* Pt_6 on single-layer MoTe₂, best structure from the search, no reaction with the substrate: HSE06+D3(BJ)//r²SCAN+rVV10 (remark: the same calculation in r2SCAN+rVV10 missed its lab check; rests on an intact structure that is metastable against reacting with the surface; the program warned about an electronic state) −E_form per atom of the adsorbed cluster, relative to isolated adatoms (positive = stable) 0.34 eV, binding energy per atom relative to free atoms (positive = bound) 3.97 eV, E_4 + E_2 − EN (adsorbed clusters, N the total number of atoms) 0.47 eV